β-Si3N4 (space group P63/m), O on N's site next to a vacancy of N, in its lowest form at each charge by r²SCAN (remark: its two charges lie on unlike sites or axes; not checked against measurements) => acceptor ionization energy (-/0) 3.39 eV, linear pressure coefficient of ε(0/-1) − E<sub>VBM</sub> 5 meV/GPa, pressure coefficient of E<sub>C</sub> − ε(0/-1) 9 meV/GPa
Si(100) 2×1 with both atoms of every dimer bearing one H, and I in place of 1.7 H per nm², lateral cell area of 1.18 nm² by r²SCAN+rVV10 (remark: from a provisional projection) => mean I-Si ICOHP for added iodine bonded to 1 Si -5.31 eV, ICOBI-derived mean bond order of I–Si bonds formed by added I having 1 Si in the first coordination shell 0.93
hydroxylated m-ZrO<sub>2</sub>(-111) with 4.5 × 10¹⁴ bridging OH/cm², reaction O-H* + MoO2Cl2 → O-MoO2Cl* + HCl at a full inhibitor layer of trimethoxy(propyl)silane (bound by Si(nPr)(OMe)3 + H* → SiC5H13O2* + CH4O; 2.3 per nm²), lateral cell area: 1.33 nm² by HSE06-D3(BJ)//r²SCAN+rVV10 (remark: not checked against measurements; other bonds change too) => reaction energy before product desorption, relative to the separated reactants 0.46 eV, overall reaction energy, separated reactants to separated products -0.34 eV
amorphous In-Ga-Zn oxide (In:Ga:Zn = 2:3:1), O atom (bonded to 2 In and 1 Ga; 3.24 Å from the defect) at an O vacancy holding two H (charge 0; as two H on metals; the missing O was bonded to 1 In and 2 Ga; nearest metals Ga at 1.8 Å, In at 2.1 Å, Ga at 2.5 Å, Zn at 3.3 Å and Ga at 3.4 Å) by HSE06 on r²SCAN geometries (remark: such values missed their lab check; a learned potential made the glass) => ¹⁷O QCC (C_Q) 5.60 MHz
bare Mo(110), reaction GaMe3 → C3H8Ga* + H* (by C-H scission; GaMe3 = trimethylgallium) at a full inhibitor layer of butanethiol (bound by BuSH → C4H9S* + ½ H2; 5.9 per nm²), 1.54 nm² cell by rev-vdW-DF2//r²SCAN+rVV10 (remark: not checked against measurements) => reaction energy before product desorption, relative to the separated reactants 1.28 eV
GaAs (space group F-43m, No. 216), As-site Si at the 90° Ga-core Shockley partial, Burgers vector 1/6⟨112⟩, line along ⟨110⟩, glide plane (111), core structure: glide set, with the double-period reconstruction, one defect per 16.0 Å of line by r²SCAN => Si nearest-neighbour distance at the dislocation core (q = +1) 2.36 Å, Löwdin atomic charge of Si at the dislocation core (defect charge state +1) -0.02 e, lowest-energy site to core center distance (q = +1) 0.4 Å, Voronoi excess volume, before segregation, of its most favourable core site at charge +1 2.2 %
diamond (C), Cu<sub>i</sub> defect, +1 charge state, excluding phonon scattering by free carriers by HSE06 (partly with r²SCAN force constants) + T-matrix and Boltzmann transport (remark: the same calculation in r2SCAN missed its lab check on dopants that give free carriers; may not be converged in the phonon mesh; from a small supercell, whose images affect the defect strongly) => lattice thermal conductivity (LTC) with 1 × 10^17 defects/cm^3 at T = 300 K 2520 W/mK, κ<sub>L</sub> at 300 K with 1 × 10¹⁸ defects/cm³ 2220 W/mK, 300 K lattice thermal conductivity at a defect density of 1E19 cm-3 1270 W/mK, κ<sub>L</sub> at 300 K with 1 × 10²⁰ defects/cm³ 291 W/mK, lattice part of the thermal conductivity at 300 K with 1 × 10²¹ defects per cm³ 46.5 W/mK
symmetric Σ = 11 [1-10] tilt boundary on the (113) plane of b.c.c. Fe by r²SCAN (remark: not checked against measurements; r2SCAN probably overstates its magnetism) => work of separation W<sub>sep</sub> to relaxed, clean crystal surfaces 3.81 J m⁻²
a shorted capacitor of tetragonal (P4mm) PbTiO3 (001) between Ir-ended IrAl(001) electrodes, 17 cation planes thick, ending in TiO2, CsCl-type IrAl strained to fit the film, abrupt single-domain model, at the interface that the polarization points away from by r²SCAN+rVV10 (remark: not checked against measurements; the electrode is strained by up to 8.3%) => number of contacts from film O to electrode Ir, normalized by interface area 13.3 per nm², minimum d(O–Ir) across the interface (film O, electrode Ir) 2.06 Å, average O(film)–Ir(electrode) bond length 2.06 Å, number of contacts from film Ti to electrode Ir, normalized by interface area 26.6 per nm², minimum d(Ti–Ir) across the interface (film Ti, electrode Ir) 3.03 Å, average Ti(film)–Ir(electrode) bond length 3.03 Å
a-Al<sub>2</sub>O<sub>3</sub> (7.2 OH/nm²), reaction O-H* + MoCl5 → O-MoCl4* + HCl at a full inhibitor layer of butylphosphonic acid (bound by BuPO3H2 + OH* → PC4H10O3* + H2O; 5.4 per nm²), less one molecule per cell,, lateral cell area: 1.11 nm² by rev-vdW-DF2//r²SCAN+rVV10 (remark: not checked against measurements; one patch of a glass that a learned potential made; the reference layer relaxed to a lower form; the slab has a lower form) => overall reaction energy, separated reactants to separated products 0.12 eV
[AuBr<sub>2</sub>(H<sub>2</sub>O)<sub>2</sub>]+ in aqueous media, singlet square-planar complex by ωB97M-V/SMD//B3LYP-D4 with no outer waters => highest occupied molecular orbital (HOMO) energy -10.601 eV, E<sub>LUMO</sub> (possibly a diffuse state) -2.983 eV, ΔG<sub>solv</sub> (implicit solvent) -347.5 kJ/mol, μ about the COM 14.52 D
Si<sub>2</sub>N<sub>2</sub>O in non-crystalline form, reaction Si-N + NH3 → Si-NH2 + H-N of one molecule with one Si-N bond, in the product state for one representative 1.72 Å Si–N bond, attacked Si initially coordinated by 4 N, leaving N by 3 Si at 118° and 128° to that bond by r²SCAN+rVV10 (remark: a learned potential made the glass; other bonds change too; the attacked bond doesn't fully break) => QTAIM charge of the attacked Si center 3.10 e, Bader charge q(N) of the leaving atom -2.04 e, Bader charge q of the N from the incoming molecule -1.65 e, net atomic charge of the transferred H from Bader analysis 0.48 e
Rh (space group Fm-3m, No. 225), isolated [100] nanowire with a diameter of 0.43 nm, made, 4 atoms per unit cell by RPBE on rescaled r²SCAN geometries => density of states at the Fermi level 2.83 states/(eV atom)
reactant complex of the gas-phase reaction Ru(chd)(CO)2 + SiH3NHSiH3 → RuH(N(SiH3)2)(chd)(CO)2, singlet; second reactant: a molecular model of an imide bridge; surface modeled: silicon nitride; chd: 1,3-cyclohexadiene by ωB97M-V//ωB97X-D3(BJ) (remark: not checked against measurements) => ΔH(298 K) relative to separated reactants -124.9 kJ/mol
gaseous IrO2H2⁻, triplet, anion of: dihydridodioxoiridium by ωB97M-V//ωB97X-D3(BJ) (remark: a ground state's spin is unsure) => relative electronic energy of the singlet (triplet = 0) 0.09 eV
4H-SiC (space group P63mc), O on C's site next to interstitial O, 4H polytype, charge +2, Cs symmetry by HSE06 at r²SCAN's lattice => bond length r(O–C) in the defect centre 1.440 Å, average O–Si distance over 3 Si neighbors of the defect O atom closest to Si 1.811 Å